{"compound": "a-Ga-Zn-O (cation ratio Ga:Zn = 1:2)", "system": "O atom (bonded to 1 Ga and 2 Zn; 2.85 Å from the defect) at an O vacancy holding two H (charge +2; as one H on metal and a hydroxyl; the missing O was bonded to 2 Ga and 1 Zn; nearest metals Ga at 1.8 Å, Ga at 1.9 Å, Zn at 2.3 Å, Zn at 2.7 Å and Zn at 3.6 Å)", "method": "DFT (r2SCAN)", "remark": "not checked against measurements; a learned potential made the glass; without the cell's charged background, about 0.2 eV higher per unit of positive charge; with the core hole its sign may differ", "initial-state O 1s binding-energy shift (relative to its element's mean in the defect-free film) [eV]": 0.17, "initial-state O 1s binding-energy shift (relative to the same atom without the defect) [eV]": 0.29}